Compound; Symmetry; Functional; Largest spin moment on one atom [μB]
Mn2SeTe; P-6m2; PBE; 4.007
V3CrO8; Cmmm; HSE06; 2.299
Cr2MnP3; Pm; PBE; 1.710
Hf2CoP2; P63/mmc; PBE; 0.250